Computed values

| Crystal | Space group | Case | Method | Remark | Result |
|---|---|---|---|---|---|
| Ti2BC | P2_1/m, no. 11 | - | PET-OMat-S (machine-learned potential) | without LO-TO splitting | highest zone-center phonon 745 cm⁻¹ |
| TiSnSe | P3m1, no. 156 | indium incorporated on the tin sublattice, 25% In | WC | - | density of states within about 0.4 eV of the Fermi level 0.617 states/eV per atom |
| GaAl2PAs2 | Imm2, no. 44 | (010)-oriented surface, 18.0 Å film | LAK | - | ionization energy 5.6 eV |
| Mo2SeS3 | Cm | sheet, 1 layer | HSE06@PBE | - | electron affinity 3.6 eV |
| Ga6P5As | C2 | (100) surface, 11.8 Å film | HSE06@PBE | - | electron affinity 3.9 eV |
| Si5CGe4 | Imm2, no. 44 | (100)-oriented surface, 7.5 Å film | DFT-LDA | - | work function 4.9 eV |
| HfSnO4 | Cmmm, no. 65 | (010)-oriented surface, 13.6 Å film | DFT (PBE) | - | ionization energy 7.3 eV |
| BaPbZr2O6 | Amm2 | - | DFT (PBEsol) | - | lattice constant a 4.162 Å; lattice constant b 8.366 Å; lattice constant c 8.378 Å |